Computed values

monoclinic Li4V2OF7 (space group Cm) by HSE06 => sizes of the largest moments within atomic spheres (V) 1.84 μB